Calculated properties

Crystal	Space group	System	Theory	Density of states N(E) averaged over approximately E_F ± 0.4 eV [states/eV per atom]
IrAl₅	R3̄c	+0.8% biaxial strain in the (0001) plane	PBE	0.426